DFT results

| formula | symmetry | functional | remark | formation energy from the elements [eV atom⁻¹] |
|---|---|---|---|---|
| BaPtO3 | Cmcm | DFT (PBEsol) | - | -1.52 |
| TlHf₂N | P6₃/mmc, #194 | MS1 | - | -0.97 |
| BeMgGe₂As₄ | I-4, #82 | PET-OMAD-S (machine-learned potential) | - | -0.16 |
| AgI₃ | R-3m, #166 | DFT (LDA) | - | -0.44 |
| ordered SbSeBr₀.₂₅Cl₀.₇₅ | Cm, #8 | r2SCAN+D3(BJ)-ATM | - | -0.59 |
| Y3PtZn3Si2 | P-62m | DFT (PBEsol) | - | -0.80 |
| RuTa₂Zr | P4mm, #99 | DFT (PBEsol) | - | -0.24 |
| Mg2HfZn6 | P6/mmm | hybrid DFT (HSE06) | - | -0.11 |
| SnCuPdAu | I-4m2, #119 | DFT (PBEsol) | - | -0.22 |
| ordered Cs₀.₅Rb₀.₅SrBi | P4mm, #99 | vdW-DF3-opt1 | - | -0.78 |
| CdZn3Se3Te | Pmm2 | hybrid DFT (HSE06) | - | -0.77 |
| ordered TaSi₁.₅Ge₀.₅C₂ | I-4m2, #119 | TM | - | 0.24 |
| Pt₂Mo₃Fe₃ | R32, #155 | DFT (PBEsol) | - | -0.04 |
| Li3TaO4 | I-42m | DFT (PBEsol) | - | -2.48 |
| NiCoAg₁₀ | I4/mmm, #139 | PET-OMat-S (machine-learned potential) | - | 0.14 |
| ZrHgAg₂STe₃ | Cm, #8 | DFT (LDA) | doubtful: it includes the strain energy of another functional's geometry | -0.28 |